Simulation summary

* anatase TiO2 supercell of 16 formula units with 1 Sb substituting for Ti and 1 N for O, Pm-symmetry configuration, lowest in energy of those found, stress σ = 0: r2SCAN+rVV10 (remark: not checked against measurements) average bond length at the Ti sites 1.948 Å, d_min of Ti bonds 1.866 Å, effective coordination number (ECN) of titanium 5.9, maximum displacement of titanium atoms from their ideal sites 0.11 Å, average bond length at the Sb sites 1.983 Å, d_min of Sb bonds 1.949 Å
* anatase TiO2 supercell of 16 formula units with 1 Lu substituting for Ti and 1 F for O, Pm-symmetry configuration, lowest in energy of those found, stress σ = 0: r2SCAN+rVV10 (remark: not checked against measurements) average bond length at the Ti sites 1.942 Å, effective coordination number (ECN) of titanium 5.9, average bond length at the Lu sites 2.139 Å, effective coordination number (ECN) of lutetium 5.9
* (Mg + W)-doped rutile TiO2 (16-f.u. cell, Ti sites substituted with 1 Mg and 1 W), most stable configuration found, relaxed to zero stress, Fmm2 symmetry: r2SCAN+rVV10 (remark: not checked against measurements) average bond length at the Ti sites 1.952 Å, d_min of Ti bonds 1.848 Å, effective coordination number (ECN) of titanium 5.9, maximum displacement of titanium atoms from their ideal sites 0.11 Å, average bond length at the W sites 1.910 Å, d_min of W bonds 1.854 Å